Calculated properties

* Pb3SnTe4 (lead tin telluride) (space group P4/mmm), (110) slab, atoms: as cut: r2SCAN+rVV10 VBM depth below vacuum (semi-local functional) 4.07 eV, electron affinity (semilocal DFT) 3.69 eV
* rock-salt CaO (100) surface: r2SCAN+rVV10 VBM depth below vacuum (semi-local functional) 4.42 eV, electron affinity (semilocal DFT) 0.26 eV [measured: CaO (Fm-3m): electron affinity 0.8 eV (approximate)]
* CaAl2O4 (calcium aluminum oxide) (space group P2_1), (10-1) slab, atoms: as cut, against: SiC: DFT (r2SCAN) VBM depth below vacuum (semi-local functional) 5.36 eV, electron affinity (semilocal DFT) 0.37 eV
* SbB3O6 (20-1) surface (space group C2): DFT (r2SCAN) VBM depth below vacuum (semi-local functional) 7.81 eV, electron affinity (semilocal DFT) 3.35 eV
* ZnGaAsS (120) surface (space group Pca2_1), against: water: r2SCAN+rVV10 VBM depth below vacuum (semi-local functional) 5.61 eV, electron affinity (semilocal DFT) 3.61 eV
* CaBi3O6 (space group C2/c), (100) surface: r2SCAN+rVV10 VBM depth below vacuum (semi-local functional) 4.04 eV, electron affinity (semilocal DFT) 2.66 eV
* Y2CdS4 thiospinel (100) surface, atoms: as cut, against: water: r2SCAN+rVV10 VBM depth below vacuum (semi-local functional) 5.03 eV, electron affinity (semilocal DFT) 3.48 eV
* 2H-CdI2 (0001) surface, against: CdTe: r2SCAN+rVV10 VBM depth below vacuum (semi-local functional) 6.59 eV, electron affinity (semilocal DFT) 3.84 eV